Q: What does r2SCAN+rVV10//rev-vdW-DF2 give for CH2CCHCCH2* → CH2CCHCCH* + H* on the Al-terminated θ-CuAl2(001) surface (remark: not checked against measurements)?
A: The reaction energy (each species adsorbed separately) is 0.72 eV.

Task: estimate the RPBE//rev-vdW-DF2 result for AlH3Cl_ads + MoCl4_ads → MoHCl4_ads + AlH2Cl_ads over Mo(110) (remark: this method puts whole depositions too far uphill; a bond is so stretched that an adsorbate may be little more than its pieces).
Answer: reaction energy (each species adsorbed separately) 0.68 eV

Task: estimate the RPBE//rev-vdW-DF2 result for Ni(CH2CHCH)(a) → Ni(a) + CH2CHCH(a) on the (111) face of NiSi exposing both Ni and Si (remark: this method puts whole depositions too far uphill).
Answer: reaction energy (each species adsorbed separately) -0.12 eV

Q: What does r2SCAN+rVV10 give for the reaction C2H5O* + H2 → EtOH + H* at a full inhibitor layer of ethanol (bound by EtOH + OH* → C2H5O* + H2O; 3.4 per nm²) on amorphous SiO2 with 4.1 OH per nm² (1.45 nm² cell) (remark: this method missed its lab check on layers' densities and losses; one patch of a glass that a learned potential made; the slab has a lower form)?
A: The reaction energy (from the separated reactants to the adsorbed products) is 0.85 eV, the reaction energy (from the separated reactants to the separated products) is 1.33 eV and the desorption energy of the gaseous product is 0.48 eV.

Task: estimate the rev-vdW-DF2 result for bond cleavage in CH3CH* yielding CH3C* and H* on the Mo/N-terminated (001) facet of β-phase Mo2N (remark: not checked against measurements).
Answer: reaction energy (each species adsorbed separately) -0.64 eV

Task: estimate the optB88-vdW//r2SCAN+rVV10 result for the reaction HfCp(OMe)3 → C8H13HfO3* + H* (by C-H scission; HfCp(OMe)3 = (cyclopentadienyl)trimethoxohafnium) at a full inhibitor layer of (dimethylamino)trimethylsilane (bound by SiMe3(NMe2) → SiC5H14N* + ½ H2; 2.0 per nm²), less one molecule per cell, on bare W(110) (1.48 nm² cell) (remark: not checked against measurements; other bonds change too).
Answer: reaction energy (from the separated reactants to the adsorbed products) -4.05 eV

Q: What does r2SCAN+rVV10//rev-vdW-DF2 give for the reaction SiClI* → SiCl* + I* on Si-terminated NiSi2(111) (remark: not checked against measurements)?
A: The reaction energy (each species adsorbed separately) is -0.29 eV.

Task: estimate the rev-vdW-DF2 result for the formation of NH2NH* and H* from N2H4* on the Ru(0001) slab with EtCp preadsorbed at a surface density of 1.3 nm⁻² (surface cell area 1.59 nm²) (remark: not checked against measurements).
Answer: reaction energy (each species adsorbed separately) -0.74 eV

Q: What does rev-vdW-DF2 give for the reaction Rh(EtCp)(CO)2* → Rh(EtCp)(CO)* + CO* on Rh(111) (remark: this method puts whole depositions too far uphill)?
A: The reaction energy (each species adsorbed separately) is -0.55 eV.

Q: What does r2SCAN+rVV10//rev-vdW-DF2 give for the reaction SiCl2SiCl3* → SiCl3* + SiCl2* on Si-terminated C54-TiSi2(111) precovered with 8.8 Si per nm² (surface cell area 1.36 nm²) (remark: not checked against measurements)?
A: The reaction energy (each species adsorbed separately) is -0.38 eV.

Task: estimate the RPBE//rev-vdW-DF2 result for cyclo[CH(O)CHCH2CH2CHCH](ads) + O(ads) → cyclo[CH(O)CHCH2CHCHCH](ads) + OH(ads) on Ir(111) (remark: not checked against measurements).
Answer: reaction energy (each species adsorbed separately) -0.36 eV

Q: What does RPBE//rev-vdW-DF2 give for the reaction CCHCHCHC* → CHCHCHC* + C* on Al-terminated γ-TiAl(110) (remark: not checked against measurements)?
A: The reaction energy (each species adsorbed separately) is 0.35 eV.